Simulation summary

- surface reaction Al(CH₃)₃F(ads) + RhF₅(ads) → Al(CH₃)₂F(ads) + Rh(CH₃)F₅(ads) on Al/Rh-terminated RhAl(110): r²SCAN+rVV10//rev-vdW-DF2 (remark: the same calculation in rev-vdW-DF2 missed its lab check; only an estimate, as no saddle converged; further bonds break past the saddle) activation energy relative to the separately adsorbed reactants 1.55 eV
- bare (100) face of TiN, reaction SiPh(OMe)3 → C9H13O3Si* + H* (by C-H scission, with the H going to the surface's N; SiPh(OMe)3 = trimethoxy(phenyl)silane), 1.16 nm² of surface per supercell: RPBE//r²SCAN+rVV10 (remark: r2SCAN+rVV10 missed its lab check on barriers) transition-state level, with the zero of energy at the separated reactants 1.97 eV
- wurtzite ZnO, arsenic-on-zinc substitution, global-minimum configuration found for each charge state: HSE06 hybrid DFT (remark: not checked against measurements) E(3+/+) - E_VBM 1.73 eV, pressure dependence of the (+3/+1) level above E_V, d(E_T − E_V)/dP -24 meV/GPa, shift per unit pressure of the (+3/+1) trap depth measured from the conduction band edge, E_C − E_T 41 meV/GPa
- polar orthorhombic (Pca21) Hf₀.₅Zr₀.₅O₂ with Pb on 6.25% of the cation sites and compensating vacancies on 3.12% of the O sites, unstressed, disorder represented by a single Hf₁₅Zr₁₅Pb₂O₆₂ quasirandom cell: r²SCAN+rVV10 (remark: not checked against measurements) B_H 190 GPa, Hill average of the shear modulus, μ_H 101 GPa
- alpha-PdCl₂(110), reaction Pd* + 2 Cl* + Hacac(g) → Pd vacancy + PdCl(acac)(g) + HCl(g) at a top Pd atom (originally bonded to 4 Cl), periodic surface cell, 1.55 nm² in area: r²SCAN+rVV10 (remark: this method missed its lab check on which materials etch) overall reaction energy per atom removed 4.70 eV
- SnF₂⁺ + I dissociation pathway of isolated SnF₂I⁺: ωB97M-V//ωB97X-D3(BJ) (remark: not checked against measurements) dissociation energy D_0 2.53 eV
- reactant complex of the gas-phase reaction Al(CH3CH(CH3)O)(CH3)2 + SiH3OH → Al(OSiH3)(CH3)2 + CH3CH(CH3)OH, singlet; second reactant: a molecular model of a lone silanol, in its smallest model; surface modeled: silica: ωB97X-D3(BJ) r_H–O (bond formed during the reaction) 1.97 Å, MBO of the H–O bond that forms in the reaction 0.06
- Ta_Zr defect in a free-standing 1T-ZrS₂ monolayer: dielectric-dependent range-separated hybrid r²SCAN (remark: a charge is only barely stable) lowest-energy charge state for a mid-gap Fermi level 1 e, maximum stable charge state 1 e, most negative stable charge state -2 e
- Ru(0001) (clean surface), tricarbonyl(trimethylenemethane)ruthenium adsorbed on a full inhibitor layer of iodoethane (bound by EtI → C2H4* + I* + ½ H2; 2.5 per nm²), 1.57 nm² of surface per supercell: transition-state theory on optB88-vdW//r²SCAN+rVV10 (remark: not checked against measurements; with estimated vibrations) Arrhenius activation energy for molecular desorption (250 °C) 0.61 eV, log10 of the rate constant for non-dissociative desorption in s⁻¹ at 150 °C 10.3, log10 of the rate constant for non-dissociative desorption in s⁻¹ at 250 °C 11.7, log10 of the rate constant for non-dissociative desorption in s⁻¹ at 350 °C 12.6
- tetragonal (P42/nmc) HfO₂ doped with V on 12.5% of the cation sites and charge-compensating vacancies on 3.12% of the cation sites, unstressed, disorder represented by a single Hf₂₇V₄O₆₄ quasirandom cell: r²SCAN+rVV10 (remark: the tetragonal cell is distorted, and is tetragonal only on average) ⟨Z*⟩ of V 5.00 e, ⟨Z*⟩ of Hf 5.32 e, ⟨Z*⟩ of O -2.56 e
- a-HfO₂/a-In₃GaZn₂O₈ stack, O vacancy with added F (charge +1; 0.6 Å into the amorphous In3GaZn2O8 from the interface; nearest its centre are F at 0.0 Å, Zn at 2.0 Å and Hf at 2.2 Å) in a stack: PBEsol on HSE06 geometries (remark: atoms' shifts narrowly missed their lab check; one small model of the interface; includes a wider rearrangement of the stack) defect-induced O 1s BE shift in the initial-state approximation (one atom, 2.9 Å from the defect center) 0.23 eV, initial-state O 1s BE shift due to the defect for the atom with the lower of 2 distinct values 3.0 Å from its center -0.48 eV, initial-state ΔBE(O 1s) due to the defect (single atom, higher ΔBE of 2 site types 3.0 Å from defect center) 0.14 eV, initial-state O 1s BE shift due to the defect for the atom with the lower of 2 distinct values 3.2 Å from its center 0.08 eV, initial-state ΔBE(O 1s) due to the defect (single atom, higher ΔBE of 2 site types 3.2 Å from defect center) 0.15 eV, defect-induced O 1s BE shift in the initial-state approximation (one atom, 3.3 Å from the defect center) 0.26 eV
- CaF2 (Fm-3m), interstitial Mg: DD-RSH-CAM (remark: a lower state may be missing; the guest may have taken a host atom's site; the carriers may be the host's own; the host's gap may be too wide; this method missed its lab check) E(2+/0) - E_VBM 11.00 eV, E_CBM - E(2+/0) 2.34 eV